With DFT (PBEsol), we obtain for Ru_Al substitution at the Σ5 (210)[001] STGB in Cu3Au-type Al3Sc (number of solute atoms per unit GB area = 0.89 nm⁻²) (remark: not checked against measurements) a segregation energy from the same sort of site in bulk Al3Sc (negative if bound) (most stable site) of -0.88 eV.